Compound, System, Method, Average In–N bond distance to the ligand ring [Å], Average In–OH₂ bond length [Å], no. of H-bonds donated to outer H₂O, Total number of HBs accepted from the outer solvating waters
aqueous [In(C3H3NS)(H2O)5]³⁺, "octahedral, singlet, ligand bound by 1 ring N; ligand, in any protonation state: thiazole", B3LYP-D4/C-PCM with 12 explicit outer waters, 2.216, 2.213, 10, 1
aqueous [In(C3H4N2)2(H2O)4]³⁺, "octahedral, singlet, ligand bound by 2 ring N, protonated at ring N ×2; ligand, in any protonation state: pyrazole", B3LYP-D4/C-PCM with 12 explicit outer waters, 2.218, 2.219, 9, 1
[In(C₃H₄N₂)(H₂O)₅]3+ (solvent: water), "octahedral, singlet, ligand bound by 1 ring N, protonated at ring N; ligand, in any protonation state: pyrazole", B3LYP-D4/C-PCM with 12 explicit outer waters, 2.212, 2.207, 10, 3